Crystal; Space group; Functional; Result
AuZnAl; Fddd; DFT (r2SCAN); "Au 5d orbital occupancy per atom 9.6; Au 5d-band center vs. E_F (occupied states) -5.77 eV; Zn 3d orbital occupancy per atom 10; Zn 3d-band center vs. E_F (occupied states) -7.45 eV; Al 3p orbital occupancy per atom 2.5; Al 3p-band center vs. E_F (occupied states) -3.69 eV"
TiPd12Sb3; P4/mmm; DFT (r2SCAN); "Ti 3d orbital occupancy per atom 2.6; Ti 3d-band center vs. E_F (occupied states) -2.78 eV; Pd 4d orbital occupancy per atom 9.3; Pd 4d-band center vs. E_F (occupied states) -3.20 eV; Sb 5s orbital occupancy per atom 1.6; Sb 5s-band center vs. E_F (occupied states) -10.14 eV"
YPu2I6; C2/m; r²SCAN+rVV10; "Y 4d orbital occupancy per atom 2.0; Pu 6d orbital occupancy per atom 2.1; Pu 5f orbital occupancy per atom 5.6; Pu 5f-band center vs. E_F (occupied states) -0.97 eV; I 5p orbital occupancy per atom 5.1; I 5p-band center vs. E_F (occupied states) -4.42 eV"
Tl2AgUBr8; P2/m; r²SCAN+U; "U 5f orbital occupancy per atom 2.7; mean energy of the filled uranium 5f states measured from the valence band edge -1.73 eV; Br 4p orbital occupancy per atom 5.3; mean energy of the filled bromine 4p states measured from the valence band edge -2.08 eV"
YPu2F8; C2/m; r²SCAN+U; "Y 4d orbital occupancy per atom 0.9; Y 4d-band center vs. E_F (occupied states) -8.48 eV; Pu 6d orbital occupancy per atom 0.8; Pu 6d-band center vs. E_F (occupied states) -8.43 eV; Pu 5f orbital occupancy per atom 5.6; Pu 5f-band center vs. E_F (occupied states) -1.41 eV"
Pt6AgZn10; P-31m; DFT (r2SCAN); "Pt 5d orbital occupancy per atom 9.4; Pt 5d-band center vs. E_F (occupied states) -3.34 eV; Ag 4d orbital occupancy per atom 9.9; Ag 4d-band center vs. E_F (occupied states) -4.87 eV; Zn 3d orbital occupancy per atom 10; Zn 3d-band center vs. E_F (occupied states) -7.45 eV"
BaPdAuAl2; P4/nmm; DFT (r2SCAN); "Al 3p orbital occupancy per atom 2.3; Al 3p-band center vs. E_F (occupied states) -2.75 eV"
Nb2Cr3Ru; P63/mmc; DFT (r2SCAN); "Nb 4d orbital occupancy per atom 4.1; Nb 4d-band center vs. E_F (occupied states) -2.27 eV; Cr 3d orbital occupancy per atom 5.1; Cr 3d-band center vs. E_F (occupied states) -2.12 eV; Ru 4d orbital occupancy per atom 7.3; Ru 4d-band center vs. E_F (occupied states) -3.11 eV"
zinc orthotitanate; C2; DFT (r2SCAN); "Zn 3d orbital occupancy per atom 9.9; mean energy of the filled zinc 3d states measured from the valence band edge -4.48 eV; Ti 3d orbital occupancy per atom 1.9; mean energy of the filled titanium 3d states measured from the valence band edge -3.65 eV; O 2p orbital occupancy per atom 5.1; mean energy of the filled oxygen 2p states measured from the valence band edge -2.90 eV"
KVMoF6; P312; r²SCAN+U; "K 3p orbital occupancy per atom 6.0; mean energy of the filled potassium 3p states measured from the valence band edge -13.43 eV; V 3d orbital occupancy per atom 3.4; mean energy of the filled vanadium 3d states measured from the valence band edge -0.71 eV; Mo 4d orbital occupancy per atom 3.8; mean energy of the filled molybdenum 4d states measured from the valence band edge -4.29 eV"
LaGaF6; Fm-3m; DFT (r2SCAN); "Ga 4p orbital occupancy per atom 0.5; mean energy of the filled gallium 4p states measured from the valence band edge -2.60 eV; F 2p orbital occupancy per atom 5.5; mean energy of the filled fluorine 2p states measured from the valence band edge -1.04 eV"
Pd6Bi2Te; Immm; DFT (r2SCAN); "Te 5s orbital occupancy per atom 1.8; Te 5s-band center vs. E_F (occupied states) -12.48 eV; Te 5p orbital occupancy per atom 4.0; Te 5p-band center vs. E_F (occupied states) -4.81 eV"
ZrCu2Ga2; I4/mmm; DFT (r2SCAN); "Zr 4d orbital occupancy per atom 3.0; Zr 4d-band center vs. E_F (occupied states) -1.82 eV; Cu 3d orbital occupancy per atom 9.7; Cu 3d-band center vs. E_F (occupied states) -3.34 eV; Ga 4s orbital occupancy per atom 1.1; Ga 4s-band center vs. E_F (occupied states) -7.18 eV"
ScRhGa; Pnma; DFT (r2SCAN); "Ga 4p orbital occupancy per atom 2.4; Ga 4p-band center vs. E_F (occupied states) -2.76 eV"
double perovskite barium manganese tungstate; -; r²SCAN+U; "O 2p orbital occupancy per atom 5.1; mean energy of the filled oxygen 2p states measured from the valence band edge -3.08 eV"
Sc3WRu4; R-3m; DFT (r2SCAN); "Sc 3d orbital occupancy per atom 1.8; Sc 3d-band center vs. E_F (occupied states) -2.16 eV; W 5d orbital occupancy per atom 4.7; W 5d-band center vs. E_F (occupied states) -3.25 eV; Ru 4d orbital occupancy per atom 7.4; Ru 4d-band center vs. E_F (occupied states) -2.34 eV"
La2Pt6Al; P-3m1; DFT (r2SCAN); "La 5d orbital occupancy per atom 2.1; La 5d-band center vs. E_F (occupied states) -3.42 eV; La 4f orbital occupancy per atom 0.2; La 4f-band center vs. E_F (occupied states) -2.52 eV; Pt 5d orbital occupancy per atom 9.0; Pt 5d-band center vs. E_F (occupied states) -3.24 eV"
MnAsS; P21/c; DFT (r2SCAN); "S 3p orbital occupancy per atom 4.7; S 3p-band center vs. E_F (occupied states) -4.67 eV"
Pd12Bi3Sb; P4/mmm; DFT (r2SCAN); "Sb 5s orbital occupancy per atom 1.6; Sb 5s-band center vs. E_F (occupied states) -10.17 eV; Sb 5p orbital occupancy per atom 3.1; Sb 5p-band center vs. E_F (occupied states) -5.02 eV"
Pd12GaSn3; P4/mmm; DFT (r2SCAN); "Sn 5s orbital occupancy per atom 1.4; Sn 5s-band center vs. E_F (occupied states) -7.48 eV; Sn 5p orbital occupancy per atom 2.4; Sn 5p-band center vs. E_F (occupied states) -4.16 eV"
zinc indium telluride; I-42m; r²SCAN+rVV10; "Zn 3d orbital occupancy per atom 10; mean energy of the filled zinc 3d states measured from the valence band edge -6.82 eV; In 5s orbital occupancy per atom 1.1; mean energy of the filled indium 5s states measured from the valence band edge -5.97 eV; In 5p orbital occupancy per atom 1.7; Te 5s orbital occupancy per atom 1.8"
Bi2OSe2; Ibam; DFT (r2SCAN); "Se 4p orbital occupancy per atom 4.6; mean energy of the filled selenium 4p states measured from the valence band edge -1.62 eV"
YCuF5; C2/c; r²SCAN+U; "Y 4d orbital occupancy per atom 0.9; mean energy of the filled yttrium 4d states measured from the valence band edge -3.20 eV; Cu 3d orbital occupancy per atom 9.1; mean energy of the filled copper 3d states measured from the valence band edge -2.58 eV; F 2p orbital occupancy per atom 5.6; mean energy of the filled fluorine 2p states measured from the valence band edge -2.66 eV"
Ba2Au5Zn5; Amm2; DFT (r2SCAN); "Ba 5p orbital occupancy per atom 6.0; Ba 5p-band center vs. E_F (occupied states) -14.00 eV; Au 5d orbital occupancy per atom 9.8; Au 5d-band center vs. E_F (occupied states) -4.76 eV; Zn 3d orbital occupancy per atom 10; Zn 3d-band center vs. E_F (occupied states) -7.61 eV"
Ti6PtTe2; P-62m; DFT (r2SCAN); "Ti 3d orbital occupancy per atom 3.0; Ti 3d-band center vs. E_F (occupied states) -1.66 eV; Pt 5d orbital occupancy per atom 8.7; Pt 5d-band center vs. E_F (occupied states) -4.56 eV; Te 5s orbital occupancy per atom 1.6; Te 5s-band center vs. E_F (occupied states) -13.37 eV"
RbK2Mg2F7; I4/mmm; DFT (r2SCAN); "Rb 4p orbital occupancy per atom 6.0; mean energy of the filled rubidium 4p states measured from the valence band edge -6.45 eV; K 3p orbital occupancy per atom 6.0; mean energy of the filled potassium 3p states measured from the valence band edge -9.47 eV; F 2p orbital occupancy per atom 5.8; mean energy of the filled fluorine 2p states measured from the valence band edge -1.03 eV"
Tl3YBi2Se6; C2/m; r²SCAN+rVV10; "Tl 6s orbital occupancy per atom 1.9; mean energy of the filled thallium 6s states measured from the valence band edge -4.68 eV; Tl 6p orbital occupancy per atom 1.0; Y 4d orbital occupancy per atom 1.7; Bi 6s orbital occupancy per atom 2.0; mean energy of the filled bismuth 6s states measured from the valence band edge -10.42 eV"
ScMo2Al; P4mm; DFT (r2SCAN); "Sc 3d orbital occupancy per atom 1.9; Sc 3d-band center vs. E_F (occupied states) -1.72 eV; Mo 4d orbital occupancy per atom 5.3; Mo 4d-band center vs. E_F (occupied states) -2.24 eV; Al 3p orbital occupancy per atom 2.3; Al 3p-band center vs. E_F (occupied states) -2.78 eV"
Rh2IrGa3; P4/mmm; DFT (r2SCAN); "Rh 4d orbital occupancy per atom 8.4; Rh 4d-band center vs. E_F (occupied states) -3.32 eV; Ir 5d orbital occupancy per atom 8.1; Ir 5d-band center vs. E_F (occupied states) -3.68 eV; Ga 4s orbital occupancy per atom 1.0; Ga 4s-band center vs. E_F (occupied states) -8.49 eV"
Zr3Ru5Si2; P4/mbm; DFT (r2SCAN); "Zr 4d orbital occupancy per atom 2.8; Zr 4d-band center vs. E_F (occupied states) -2.58 eV; Ru 4d orbital occupancy per atom 7.4; Ru 4d-band center vs. E_F (occupied states) -2.74 eV; Si 3p orbital occupancy per atom 2.7; Si 3p-band center vs. E_F (occupied states) -4.58 eV"
Cu3Ni(OH)6Br2; R-3m; r²SCAN+U; "Cu 3d orbital occupancy per atom 9.2; mean energy of the filled copper 3d states measured from the valence band edge -3.45 eV; Ni 3d orbital occupancy per atom 8.2; mean energy of the filled nickel 3d states measured from the valence band edge -2.50 eV; O 2p orbital occupancy per atom 5.1; mean energy of the filled oxygen 2p states measured from the valence band edge -3.83 eV"
MnGaTeO6; C2/c; r²SCAN+U; "Mn 3d orbital occupancy per atom 4.8; mean energy of the filled manganese 3d states measured from the valence band edge -3.66 eV; Ga 4s orbital occupancy per atom 0.5; mean energy of the filled gallium 4s states measured from the valence band edge -6.39 eV; Ga 4p orbital occupancy per atom 0.7; mean energy of the filled gallium 4p states measured from the valence band edge -4.40 eV"